DFT results

DFT-HSE06 run on Sr₂MnZnO₂SeS (P3m1) finished: formation enthalpy = -2.00 eV atom⁻¹
rVV10 run on C₄H₈N₃O₄P (P1), P = 1.5 GPa (remark: doubtful) finished: CBM effective mass = 2.64 mₑ
DFT-PBEsol run on Y2Ni3 (Cmce), on the lattice of Sc2Ni3 finished: DOS within ~0.2 eV of EF = 0.553 states/eV per atom, Voigt–Reuss–Hill shear modulus = 46.38 GPa, Hill Young's modulus EH = 128.5 GPa, Hill-averaged Poisson ratio = 0.386, longitudinal sound velocity vl (polycrystalline) = 5.571 km/s, transverse wave speed cT in a polycrystalline solid = 2.405 km/s
DFT-PBEsol run on Ti5VAlC3 (R3m), +1% uniaxial strain along [0001] finished: net magnetic moment μ = 0.04 μ_B/atom
DFT (LDA) run on K₂CdSiTe₄ (Fmm2), biaxially strained by +0.75% in the (010) plane finished: calculated band gap = 0.61 eV
DFT-PBEsol run on ScMnPb (P4/nmm) finished: atomic volume = 19.7 Å^3/atom
DFT-PBEsol run on BaPbHf₂O₆ (Pmm2) finished: CBM effective mass = 0.95 mₑ
DFT-HSE06 run on Ag₂CdSnTeS₂Se (Cm), +2.4% uniaxial deformation along [010] finished: cell parameter a = 8.638 Å, lattice constant b = 8.506 Å, c lattice constant = 7.436 Å, ρ_calc = 5.327 g/cm³, ⟨dNN⟩ = 2.546 Å, shortest S–X distance (X in the first shell) = 2.445 Å